Within r²SCAN0, VIn$_{3}$O$_{4}$Cl$_{4}$ in #42 is found to have a total magnetic moment per atom of 0.17 μB/atom. Within vdW-DF-C09, ordered CaS$_{0.5}$Te$_{0.5}$ in #123 is found to have a mean atomic volume of 27.1 Å^3/atom. MgLaPt2Al2 in P-3m1 was studied in rev-vdW-DF2, where its density of states within about 0.2 eV of the Fermi energy equals 0.592 states/eV per atom. Within r2SCAN, ordered Ga$_{0.4}$Al$_{0.6}$ in #166 is found to have a density of states within about 0.2 eV of the Fermi energy of 0.386 states/eV per atom, a direction-averaged ω$_{p}$ of 11.91 eV, a free-carrier plasma energy in the ab plane of 11.91 eV, a c-axis Drude plasma frequency of 11.93 eV, a direction-averaged ρλ of 5.427 10⁻¹⁶ Ω m² and a basal-plane resistivity scaling figure of merit (ρ$_{0λ}$) of 5.366 10⁻¹⁶ Ω m².